At the transition-state theory on HSE06-D3(BJ)//r2SCAN+rVV10 level, the reaction O-H* + HfCp(NMe2)3 → O-Hf(C5H5)(NMe2)2* + HNMe2 (HfCp(NMe2)3 = (cyclopentadienyl)tris(dimethylamido)hafnium) at a full inhibitor layer of butylamine (bound by BuNH2 + OH* → C4H10N* + H2O; 4.2 per nm²), less one molecule per cell, on a-HfO2 with a surface OH coverage of 6.7 per nm² (A = 1.19 nm², P = 10 Pa) (remark: not checked against measurements; a surface atom is drawn up, over an unknown barrier; from a constrained structure, not a true saddle; one patch of a glass that a learned potential made; the top may be a constrained point on the way into the layer; with estimated vibrations) shows a decadic logarithm of the rate coefficient in s⁻¹ for reaction out of the adsorbed state at 250 °C of -5.8. At the transition-state theory on optB88-vdW//r2SCAN+rVV10 level, the reaction Hf(OtBu)4 → Hf(OtBu)3* + OtBu* (Hf(OtBu)4 = tetrakis(tert-butoxo)hafnium) at a full inhibitor layer of trimethoxy(propyl)silane (bound by Si(nPr)(OMe)3 → SiC6H15O3* + ½ H2; 1.9 per nm²) on bare Ru(0001) (1.57 nm² cell, gas at 10 Pa) (remark: not checked against measurements; from a constrained structure, not a true saddle; the inhibitors move aside, over an unknown barrier; with estimated vibrations) shows a decadic logarithm of the rate coefficient in s⁻¹ for reaction out of the adsorbed state at 250 °C of -27.3. At the transition-state theory on rev-vdW-DF2//r2SCAN+rVV10 level, the reaction O-H* + Ru(tmm)(CO)3 → O-Ru(CO)3(tmm·H)* (Ru(tmm)(CO)3 = tricarbonyl(trimethylenemethane)ruthenium) at a full inhibitor layer of benzotriazole (bound by benzotriazole + OH* → C6H4N3* + H2O; 2.1 per nm²) on a-SiO2 with a surface OH coverage of 4.1 per nm² (A = 1.45 nm², P = 10 Pa) (remark: not checked against measurements; one patch of a glass that a learned potential made; the slab has a lower form; with estimated vibrations) shows a decadic logarithm of the rate coefficient in s⁻¹ for reaction out of the adsorbed state at 250 °C of -1.8. According to transition-state theory on ωB97M-V//r2SCAN+rVV10, the reaction O-[C4H12NSi]* + Hf(NMe2)4 → O-Hf(NMe2)3* + [C4H12NSi]NMe2 (Hf(NMe2)4 = tetrakis(dimethylamido)hafnium) at a full inhibitor layer of bis(dimethylamino)dimethylsilane (bound by SiMe2(NMe2)2 + H* → SiC4H12N* + C2H7N; 3.1 per nm²), less one molecule per cell, on amorphous Ta2O5 with 4.7 OH per nm² (1.27 nm² cell, gas at 10 Pa) (remark: not checked against measurements; from a constrained structure, not a true saddle; one patch of a glass that a learned potential made; other bonds change too; the slab has a lower form; the true top may be higher; with estimated vibrations) has a decadic logarithm of the rate coefficient in s⁻¹ for reaction out of the adsorbed state at 250 °C of -5.6. According to transition-state theory on rev-vdW-DF2//r2SCAN+rVV10, the reaction O-H* + HfI4 → O-HfI3* + HI on Cu2O(100) model of the Cu native oxide, with 5.6 bridging OH sites per nm² (A = 1.43 nm², P = 10 Pa) (remark: this method missed its lab check on sticking probabilities; includes a rearrangement of the surface; with estimated vibrations) has a decadic logarithm of the rate coefficient in s⁻¹ for reaction out of the adsorbed state at 250 °C of 2.6. At the transition-state theory on rev-vdW-DF2//r2SCAN+rVV10 level, the reaction N-H* + Ge2H6 → N-GeH2(GeH3)* + H2 on amorphous Si2N2O with 1.7 NH2, 3.4 OH and 3.4 NH per nm² (1.18 nm² cell, gas at 10 Pa) (remark: this method missed its lab check on sticking probabilities; its edge-sharing tetrahedra may be unusually reactive; one patch of a glass that a learned potential made; the slab has a lower form; with estimated vibrations) shows a decadic logarithm of the rate coefficient in s⁻¹ for reaction out of the adsorbed state at 250 °C of -4.7. At the transition-state theory on optB88-vdW//r2SCAN+rVV10 level, the reaction O-H* + MoCl5 → O-MoCl4* + HCl at a full inhibitor layer of benzotriazole (bound by benzotriazole + OH* → C6H4N3* + H2O; 3.6 per nm²) on a-Al2O3 with a surface OH coverage of 7.2 per nm² (A = 1.11 nm², P = 10 Pa) (remark: not checked against measurements; a structure isn't fully relaxed; from a constrained structure, not a true saddle; one patch of a glass that a learned potential made; the slab has a lower form; with estimated vibrations) shows a decadic logarithm of the rate coefficient in s⁻¹ for reaction out of the adsorbed state at 400 °C of -19.4. At the transition-state theory on optB88-vdW//r2SCAN+rVV10 level, the reaction MoCl5 → MoCl4* + Cl* at a full inhibitor layer of thiophene (bound by thiophene → C4H4S*; 2.7 per nm²) on bare W(110) (1.48 nm² cell, gas at 10 Pa) (remark: not checked against measurements; from a constrained structure, not a true saddle; the adsorbed precursor is ionized, so this holds only at about one per cell; with estimated vibrations) shows a decadic logarithm of the rate coefficient in s⁻¹ for reaction out of the adsorbed state at 400 °C of 4.9.